| Compound | Space group | Functional | Remark | Magnetic moment per atom [μB/atom] |
|---|---|---|---|---|
| BaCa3Ti4O12 | P4/mmm | r2SCAN+U | - | 0.00 |
| Sr-gehlenite (Sr2Al2SiO7) | Cmm2 | HSE06 | - | 0.00 |
| BiScSe3 | P21/m | HSE06 | - | 0.00 |
| Y3AlC3 | Pmma | r2SCAN+D4 | - | 0.00 |
| HfNb3C4 | Cmmm | r2SCAN | - | 0.00 |
| LaAuTl2 | I4/mmm | r2SCAN+rVV10 | - | 0.00 |
| Hf2PdSb3 | P-4m2 | PBEsol | - | 0.00 |
| Na4P2Se6 | Cmce | r2SCAN+rVV10 | - | 0.00 |
| TcIr3 | P63/mmc | r2SCAN | - | 0.00 |
| Ag2BeSiS4 | I-4 | r2SCAN | - | 0.00 |
| SrLa4Pt4 | I4/m | r2SCAN | - | 0.00 |
| Hf24PbSi15 | Imm2 | r2SCAN | - | 0.00 |
| Ca4MgN | C2/m | optB86b-vdW | - | 0.00 |
| In2TeSe | P-6m2 | r2SCAN+rVV10 | - | 0.00 |
| Zr8C4O3 | R-3m | LDA | - | 0.00 |
| Mg2Nb5O9 | P4/mmm | r2SCAN | - | 0.00 |
| Zr2Te | Pnma | r2SCAN | - | 0.00 |
| Si24TeSe47 | P1 | rev-vdW-DF2 | - | 0.00 |
| RbHgSbSe3 | P21/c | r2SCAN+rVV10 | - | 0.00 |
| InTe-II | - | r2SCAN+rVV10 | - | 0.00 |
| V3W3B8 | Pmm2 | r2SCAN | the magnetic order is undecided | 0.00 |
| Sc4CS2 | Cmmm | r2SCAN | - | 0.00 |
| Cu3AsSeS3 | Cm | HSE06 | - | 0.00 |
| Ca2Au17 | R-3m | r2SCAN+rVV10 | - | 0.00 |